* tetragonal Mg4GaPb5 [No. 123]: r2SCAN meta-GGA mean atomic volume 25.6 Å^3/atom
* C20H14N4 [P-1], at 1.5 GPa: SCC-DFTB+LJ (tight binding) calculated energy gap 2.24 eV
* SrY2Se4 [P2/m]: DFT (PBEsol) isotropic aggregate V_S 2.414 km s⁻¹, Debye temperature from elastic constants 258.7 K
* rhombohedral Ba2SbBr [No. 166]: DFT-LDA electron band mass 0.42 mₑ
* tetragonal CaCrNiAs2 [No. 119], parallel spin configuration: DFT (PBEsol) lattice parameter a 3.853 Å, cell parameter along the c axis 11.62 Å, ρ 5.786 g cm⁻³, mean nearest-neighbour (NN) spacing 2.518 Å
* rhombohedral Zr2WTi2C5 [No. 166], P = 4 GPa: r2SCAN+D3(BJ)-ATM+SOC density of states N(E) averaged over approximately E_F ± 0.4 eV 0.228 states/eV per atom
* auricupride (AuCu3): r2SCAN meta-GGA Poisson's ratio (Voigt–Reuss–Hill average) 0.356, isotropic aggregate V_P 4.339 km s⁻¹, isotropic aggregate V_S 2.053 km s⁻¹, Debye temperature from elastic constants 290.9 K [experiment: Debye temperature = 284 K]
* monoclinic C6H4Br2O2S [No. 7]: rVV10 (remark: doubtful) m_h* (harmonic average over directions) 3.599 mₑ
* B1 TlCl, (110) in-plane biaxial strain of +2%, no out-of-plane cell relaxation: GAM calculated smallest direct gap 2.709 eV [experiment: unstrained TlCl (Pm-3m): smallest direct gap = 3.42 eV]
* orthorhombic Al4CO4 [No. 36], [010], [100] shear strain component = +6.75%: GW (G0W0 from r2SCAN) calculated smallest direct gap 6.084 eV, optical transition energy (median) 11.71 eV
* tetragonal Ca4Zn2N2BiSb [No. 123]: DFT (PBEsol) bulk modulus B_0 70 GPa
* hexagonal CaHgPH [No. 186]: DFT (PBEsol) E_form -0.52 eV/atom
* Mg2InBi5 [I4/mmm]: DFT (PBEsol) mean atomic volume 28.0 Å^3/atom
* orthorhombic Li2TlGaSe4 [No. 40]: OFR2 (remark: doubtful: it includes the strain energy of another functional's geometry) energy per atom referenced to the I-4 atomic arrangement 31.08 meV/atom
* tetragonal Na2TlAsO4 [No. 121]: MS1 mean atomic volume 15.9 Å^3/atom
* Ag2InSbSe4 [Cmme]: MS-B86bl (remark: doubtful: it includes the strain energy of another functional's geometry) energy per atom referenced to the I-4m2 atomic arrangement -0.319 meV/atom